DFT results

* bare TiN(100), MoO2Cl2 adsorbed on a full inhibitor layer of 1,3-diisopropylimidazol-2-ylidene (bound by IiPr → C9H15N2* + ½ H2; 1.7 per nm²), less one molecule per cell,, 1.78 nm² cell: r2SCAN+rVV10 (remark: not checked against measurements; its electronic state is in doubt) ΔE_ads for the molecularly adsorbed state (negative = stable) -5.14 eV
* a-HfO₂ with a surface OH coverage of 6.7 per nm², HfCl4 adsorbed on a full inhibitor layer of butyltrihydroxysilane (bound by Si(nBu)(OH)3 + OH* → SiC4H11O3* + H2O; 4.2 per nm²), less one molecule per cell,, in-plane cell area 1.19 nm²: rev-vdW-DF2//r2SCAN+rVV10 (remark: not checked against measurements; one patch of a glass that a learned potential made; the reference layer relaxed to a lower form) ΔE_ads for the molecularly adsorbed state (negative = stable) -1.36 eV